Simulation summary

1. VRb<sub>2</sub>Se<sub>3</sub> (C2/m, No. 12): r2SCANh energy gap at the r²SCANh level 1.81 eV, r²SCANh direct–fundamental gap difference 0.02 eV
2. TlCa<sub>5</sub>Co<sub>2</sub>Se<sub>8</sub>O<sub>24</sub> (C2, No. 5): r2SCANh energy gap at the r²SCANh level 1.95 eV
3. Ba<sub>4</sub>Fe<sub>3</sub>CrS<sub>8</sub>O<sub>32</sub> (P-1, No. 2): r2SCANh energy gap at the r²SCANh level 2.58 eV
4. MnFeVSb<sub>2</sub>P<sub>6</sub>O<sub>24</sub> (R3, No. 146): r2SCANh energy gap at the r²SCANh level 1.98 eV, r²SCANh direct–fundamental gap difference 0.58 eV
5. Li<sub>15</sub>CuNi<sub>4</sub>P<sub>8</sub>O<sub>32</sub> (P1, No. 1): r2SCANh energy gap at the r²SCANh level 2.37 eV, r²SCANh direct–fundamental gap difference 0.00 eV
6. Fe<sub>17</sub>V<sub>2</sub>O<sub>48</sub>P<sub>11</sub> (P1, No. 1): r2SCANh energy gap at the r²SCANh level 1.71 eV
7. LiCo15(TeO3)8F16 (P1): r2SCANh energy gap at the r²SCANh level 0.85 eV
8. VNi<sub>24</sub>Zn<sub>5</sub>O<sub>30</sub> (C2/m, No. 12): r2SCANh energy gap at the r²SCANh level 1.41 eV